Computed values

Within DFT-r2SCAN, Ti6MnIn2 (P-62m, hexagonal) is found to have a density of states within about 0.4 eV of the Fermi level of 1.026 states/eV per atom.
Al substituting for B in hR24-WB3 (R-3m) (1 in 24) was studied in DFT (LDA), where its density of states within about 0.4 eV of the Fermi level equals 0.115 states/eV per atom.
The neutral point defect Zn_Fe in Y4FeZn3 (P4/mmm, tetragonal) (32-atom cell, from the pure elements) was studied in r2SCAN+rVV10 (remark: doubtful: the run may have ended in a false, metastable or unconverged electronic or spin state), where its formation energy equals -1.66 eV.
Within DFT-PBEsol, the (110) surface of AuBiO2 (P21/m) (9.2 Å film) is found to have an electron affinity of 4.38 eV.
The point defect Ca_Bi in tetragonal zircon bismuth vanadate (1 in 6) was studied in rMS-RPBEl (remark: doubtful: it includes the strain energy of another functional's geometry), where its substitution energy equals -2.72 eV.
Within DFT-r2SCAN, Y15LuAs2P6Te8 (Cm) is found to have a density of states within about 0.4 eV of the Fermi level of 0.346 states/eV per atom.
Within DFT-HSE06, PtCd3Ag (Cm, monoclinic) is found to have a theoretical band gap of 0.00 eV.
Within r2SCAN+rVV10, SrSbO2Cl (P2_1/m, monoclinic) is found to have a volume of 20.9 Å³ per atom.
A (100)-oriented surface of BaSiTe3 (P-1, triclinic) (22.6 Å film) was studied in PBEsol+D3(BJ) (remark: doubtful: it includes the strain energy of another functional's geometry), where its surface energy equals 0.32 J/m².
The point defect Sb_V in tetragonal lanthanum vanadate (I4_1/amd, tetragonal) (1 in 6) was studied in DFT-r2SCAN, where its lattice constant a equals 7.485 Å, its lattice constant c equals 6.616 Å, its mean distance from the doped site to its 4 nearest neighbours equals 1.872 Å and its change in volume per atom equals 1.631 %.
Within DFT-r2SCAN, the neutral point defect V_Ga in Pd4GaAl3 (R3, rhombohedral) (32-atom cell, from the pure elements) is found to have a formation energy of 2.24 eV.
Within PET-MAD-S 1.6 (machine-learned potential), a neutral Sn-on-Se antisite in AgSn2TeSe3 (R-3m) (28-atom cell, from the pure elements) is found to have a formation energy of 0.99 eV.
The neutral point defect V_Cu (site 2 of 3) in La4Cu3Bi8 (P-4m2, tetragonal) (30-atom cell, from the pure elements) was studied in r2SCAN+SOC (remark: doubtful: it includes the strain energy of another functional's geometry), where its formation energy equals -0.34 eV.
The neutral point defect V_Al (site 1 of 2) in GaAl3N4 (P-4m2, tetragonal) (32-atom cell, from the pure elements) was studied in DFT-PBEsol (remark: doubtful), where its formation energy equals 9.20 eV.
Within SevenNet-l3i5 (machine-learned potential), Au substituting for Pt (next to 8 Al, 2 Cu and 1 Pt) in Pt2NiCuAl6 (Cm) (1 in 6) is found to have a substitution energy of 1.62 eV.
Within DFT-r2SCAN, FeNi5W2 (I4/mmm, tetragonal) is found to have a formation energy of 0.17 eV per atom.
A (100)-oriented surface of PbSnS2 (Pmmn, orthorhombic) (4.1 Å film) was studied in DFT-PBEsol, where its electron affinity equals 3.33 eV.
K2NaP (Cmcm) was studied in DFT-PBEsol, where its lattice constant a equals 5.189 Å, its lattice constant b equals 8.983 Å, its lattice constant c equals 10.23 Å, its density equals 1.841 g/cm³, its mean distance to the nearest neighbour equals 3.182 Å and its mean distance from Na to its 3 nearest neighbours equals 2.995 Å.
Within DFT-r2SCAN, FeCo2Pt5Ni2 (P4/mmm, tetragonal) is found to have a net magnetic moment of 1.09 μB per atom.
A neutral Te vacancy (site 3 of 4) in Hf3Zr2S6Te4 (P1) (30-atom cell) was studied in rVV10 (remark: doubtful: it relaxed to a cell whose proportions differ from the given one's by over 8%), where its density of states within about 0.4 eV of the Fermi level equals 0.415 states/eV per atom.
Within DFT-HSE06, Pt2CoPdNi4Si4 (I4mm, tetragonal) is found to have a theoretical band gap of 0.00 eV.
Within HISS, the neutral point defect Pb_i in PbSnSSe (P2/m, monoclinic) (32-atom cell) is found to have a theoretical widest gap near the Fermi level of 0.344 eV and a theoretical gap between filled and empty levels of 0.344 eV.
A (010)-oriented surface of MgPd3P (P2_1/m, monoclinic) (7.8 Å film) was studied in DFT-PBEsol, where its surface energy equals 1.22 J/m².
Within DFT-HSE06, the neutral point defect Ga_i in Ga3Al5As8 (Cm, monoclinic) (64-atom cell, from the pure elements) (remark: doubtful: it includes the strain energy of another functional's geometry) is found to have a formation energy of 3.49 eV.